Computed values

crystal; space group; system; method; remark; result
hexagonal Ti₂AlN; P6₃/mmc, no. 194; MAX-phase structure, in tension along [0001], other stresses relaxed; RPBE; -; "true stress in tension at 15% strain 25.0 GPa; true stress in tension at 17.5% strain 26.4 GPa; true stress in tension at 20% strain 26.8 GPa; true stress in tension at 22.5% strain 26.5 GPa; true stress in tension at 25% strain 25.7 GPa"
NbN; Fm-3m; under a constant hydrostatic pressure of 4 GPa, in tension along [111], other stresses relaxed, stress and strain counted from the hydrostatic state; r2SCAN; in r2SCAN the structure is unstable, or nearly so, even before it's strained; "true stress in tension at 1% strain 1.83 GPa; true stress in tension at 2.5% strain 4.80 GPa; true stress in tension at 5% strain 10.3 GPa; true stress in tension at 7.5% strain 14.9 GPa; true stress in tension at 10% strain 18.5 GPa; true stress in tension at 12.5% strain 20.6 GPa"
V; Im-3m; in tension along [111], other stresses relaxed; r2SCAN; -; "true stress in tension at 7.5% strain 3.75 GPa; true stress in tension at 10% strain 5.62 GPa; true stress in tension at 12.5% strain 9.01 GPa; true stress in tension at 15% strain 12.7 GPa; true stress in tension at 17.5% strain 16.3 GPa; true stress in tension at 20% strain 19.8 GPa"
hexagonal indium mononitride; P6₃mc, no. 186; wurtzite structure, in tension along [0001], other stresses relaxed; PBEsol; -; "true stress in tension at 1% strain 1.77 GPa; true stress in tension at 2.5% strain 4.55 GPa; true stress in tension at 5% strain 9.32 GPa; true stress in tension at 7.5% strain 14.0 GPa; true stress in tension at 10% strain 18.3 GPa; true stress in tension at 12.5% strain 22.0 GPa"